We ran HSE06 on r2SCAN geometries on a Ga atom (bonded to 4 O; 2.72 Å from the defect) at interstitial H (charge -1; as a hydroxyl; nearest metals In at 2.6 Å, Ga at 2.7 Å, In at 2.8 Å, In at 2.9 Å and In at 2.9 Å) in amorphous phase of In-Ga-Zn-O with 2:2:1 cation stoichiometry (remark: such values missed their lab check; a learned potential made the glass; the structure isn't a minimum in HSE06; metals trap two of the electrons, and in HSE06 such forms are almost never as stable as charge +1; includes a lasting rearrangement of the glass) and found that its ⁷¹Ga quadrupolar coupling constant C_Q is 12.1 MHz.
When a Ga atom (bonded to 4 O at 1.82 to 1.86 Å) in low-density non-crystalline InGaZnO₄ (mass density 4.75 g/cm³) (quenched, defect-free, sample ID 7) is calculated with LAK on r2SCAN geometries (remark: such values missed their lab check; a learned potential made the glass; the sign means little, as η is near 1), the ⁷¹Ga quadrupolar coupling constant C_Q is -10.0 MHz.
We ran LAK on r2SCAN geometries on a Ga atom (bonded to 4 O at 1.81 to 1.92 Å) in amorphous phase of In-Ga-Zn-O with 1:3:2 cation stoichiometry (quenched, defect-free, sample ID 1) (remark: such values missed their lab check; a learned potential made the glass) and found that its ⁷¹Ga quadrupolar coupling constant C_Q is -14.5 MHz.
We ran r2SCAN with semicore states on a Ga atom (bonded to 5 O at 1.84 to 1.97 Å) in amorphous form of Ga₂O₃ (quenched, defect-free, sample ID 1) (remark: such values missed their lab check; a learned potential made the glass) and found that its ⁷¹Ga quadrupolar coupling constant C_Q is 20.1 MHz.
When a Ga atom (bonded to 4 O; 3.43 Å from the defect) at an O vacancy holding one H (charge +1; as H on metal; the missing O was bonded to 1 In and 3 Zn; nearest metals Zn at 1.9 Å, Zn at 1.9 Å, Zn at 1.9 Å, In at 2.4 Å and Zn at 3.4 Å) in amorphous phase of In-Ga-Zn-O with 1:1:4 cation stoichiometry is calculated with HSE06 on r2SCAN geometries (remark: such values missed their lab check; a learned potential made the glass), the ⁷¹Ga quadrupolar coupling constant C_Q is -10.9 MHz.
When a Ga atom (bonded to 4 O; 3.95 Å from the defect) at an O vacancy (charge 0; the missing O was bonded to 3 In; nearest metals In at 1.8 Å, In at 2.0 Å, In at 2.6 Å, Ga at 3.4 Å and Ga at 4.0 Å) in amorphous phase of In-Ga-Zn-O with 1:2:1 cation stoichiometry is calculated with LAK on r2SCAN geometries (remark: such values missed their lab check; a learned potential made the glass; includes a lasting rearrangement of the glass), the ⁷¹Ga quadrupolar coupling constant C_Q is -9.5 MHz.
When a Ga atom (bonded to 6 O; 3.72 Å from the defect) at an O vacancy holding one H (charge +1; as H on metal; the missing O was bonded to 2 Ga and 1 Zn; nearest metals Ga at 1.9 Å, Zn at 1.9 Å, Ga at 2.4 Å, Ga at 2.4 Å and Ga at 3.4 Å) in amorphous phase of In-Ga-Zn-O with 2:1:1 cation stoichiometry is calculated with HSE06 on r2SCAN geometries (remark: such values missed their lab check; a learned potential made the glass; the sign means little, as η is near 1), the ⁷¹Ga quadrupolar coupling constant C_Q is -15.6 MHz.
We ran HSE06 on r2SCAN geometries on a Ga atom (bonded to 5 O; to 4 O without the defect; 2.36 Å from the defect) at an O vacancy holding two H (charge +2; as one H on metal and a hydroxyl; the missing O was bonded to 1 In, 1 Ga and 1 Zn; nearest metals Ga at 2.1 Å, Zn at 2.5 Å, In at 2.7 Å, Zn at 3.3 Å and Ga at 3.5 Å) in amorphous phase of In-Ga-Zn-O with 1:3:6 cation stoichiometry (remark: such values missed their lab check; a learned potential made the glass) and found that its ⁷¹Ga quadrupolar coupling constant C_Q is 27.2 MHz.